A nearest-neighbor La_Hf–C_O pair in baddeleyite-type hafnium dioxide (on O bonded to 4 Hf at 2.20 Å on average, magnetization 1 μB per cell at charge -2 and 0 μB per cell at charge -3, not the lowest-energy form at charge -3) was studied in DD-r2SCAN (remark: the pair isn't bound at some charges; the host also self-traps holes; such values missed their lab check), where its vertical emission energy if radiative (hole capture at charge -3) equals 3.52 eV and its vertical photoionization energy (hole release from charge -2) equals 5.47 eV.